According to r2SCAN on HSE06 geometries, a complex of a N vacancy defect and an O atom occupying a N lattice site in alpha-GaN (charge +1, spin 1/2, about Cs symmetry, nucleus: Ga with 3 N at 1.94 to 1.98 Å, 2.91 Å from the atom with the most spin) (remark: the isotropic part lacks core polarization; in a test radical the isotropic part was over 25% off the all-electron value) has a gallium-69 contact hyperfine constant of 62.4 MHz and a ⁶⁹Ga anisotropic hyperfine parameter b (A∥ = a + 2b) of 13.8 MHz.